First-principles data

carbon [No. 227], substitutional Nb dopant (Nb_C), defect charge +1, Nb relaxes away from the ideal site by r²SCAN -> displacement of Nb from the lattice site 0.52 Å